When an O atom (neighbours Ga at 1.83 Å (which has 3 O), In at 2.06 Å (6 O), In at 2.13 Å (5 O); 2.73 Å from the defect) at an O vacancy holding two H (charge 0; as two H on metals; the missing O was bonded to 1 In, 1 Ga and 1 Zn; nearest metals Ga at 2.0 Å, Zn at 2.2 Å, In at 2.2 Å, Ga at 3.0 Å and Zn at 3.7 Å) in InGaZnO4 (amorphous, low density, 4.75 g/cm³) is calculated with HSE06 ΔSCF on r²SCAN geometries (remark: not checked against measurements; a learned potential made the glass), the O 1s XPS binding energy shift vs. the mean over O atoms in the defect-free film is -0.39 eV.